We ran DFT-PBEsol on chlorine substituting for phosphorus in cubic AlP (charge state +2) and found that its Cl-Al bond length (4 nearest Al atoms) is 2.64 angstrom and its Cl–Al bond-stretching stiffness for each of the 4 Al atoms closest to Cl is -0.3 eV/Å².